First-principles data

[Cu(H2PO4)2(H2O)4]/[Cu(H2PO4)2(H2O)]⁻ + 3 H2O couple in water, ligand, in any protonation state: phosphate / PBE0-D3(BJ)/SMD//B3LYP-D4 with no outer waters and a literature proton hydration energy (remark: the same calculation in ωB97M-V/SMD missed its lab check; the method's mean absolute error on like measurements is 0.38 V) / standard reduction potential on the SHE scale 0.27 V